Simulation summary

Compound	Space group	Case	Functional	Remark	Result
PtY2	Pnma, orthorhombic	(001) slab, top layer Y, then Pt	DFT (r2SCAN)	-	work function φ 2.8 eV
tetragonal spinel lithium zinc niobate	-	(001) slab, top layer half a layer of Zn, then O, from the bulk band edges	DFT (r2SCAN)	-	VBM depth below vacuum 7.2 eV
polar orthorhombic hafnium dioxide	Pca2_1, orthorhombic	complex formed by La substituting for Hf and La substituting for Hf	PBE0	the host may rearrange around La_Hf–La_Hf(+2); the host may rearrange around La_Hf(+1)	pair binding energy ((La_Hf-La_Hf)^2+ from La_Hf^+ + La_Hf^+, energy released on pairing) 0.42 eV
TiSnO3	I4/m	O vacancy, site 8h at 0.05 0.76 0, in the growth that favours it most	r²SCAN+rVV10 with HSE06 band edges	further charges may be stable; By its imaginary polar vibration the perfect crystal would distort at 0 K, and these numbers are for the undistorted form	formation energy in the +2 charge state with the Fermi level at the valence band maximum -1.26 eV; formation energy in the +1 charge state with the Fermi level at the valence band maximum 0.34 eV; formation energy in the 0 charge state with the Fermi level at the valence band maximum 2.15 eV